Computed values

rhombohedral TiZr4Hf3N8 (R-3m, No. 166) by DFT-r2SCAN => σ_abs/V for a small spherical nanoparticle in water at λ = 400–700 nm 64 μm²/μm³, σ_abs/V for a small spherical nanoparticle in water at λ = 700–1350 nm 1.1 μm²/μm³
PtTe (R-3m) by r2SCAN+rVV10 => electronic density of states at the Fermi level N(E_F) 0.44 per eV per atom
monoclinic ThCs2I4Br2 (C2/m, No. 12) by r2SCAN+rVV10 => average Bader volume of Cs 40.9 Å³, average Bader volume of Th 22.1 Å³, average Bader volume of I 52.1 Å³, average Bader volume of Br 41.5 Å³
orthorhombic AgLa4GeO (Cmcm, No. 63) by DFT-r2SCAN => electron occupation of the 5d subshell per lanthanum atom 2.0, lanthanum 5d band centre (filled states only, Fermi level at zero) -1.86 eV, electron occupation of the 4f subshell per lanthanum atom 0.2, lanthanum 4f band centre (filled states only, Fermi level at zero) -2.26 eV, electron occupation of the 4d subshell per silver atom 9.7, silver 4d band centre (filled states only, Fermi level at zero) -5.17 eV
RhNb5Te12 (C2/m) by r2SCAN+rVV10 => electric field gradient V_zz at Rh 6.18 ×10²¹ V/m², (V_xx − V_yy)/V_zz at the Rh site 0.65
Ti5Nb2 (C2/c) by DFT-r2SCAN => Re(ε) at 633 nm -2.3, ε″(633 nm) 28
K2Mg3GeAs4 (C222) by r2SCAN with spin–orbit coupling => VB spin splitting 35 meV, conduction-band spin splitting 3 meV
hexagonal GaMoTaC (P-6m2, No. 187) by DFT-r2SCAN => Re(ε) at 633 nm 4.1, ε″(633 nm) 15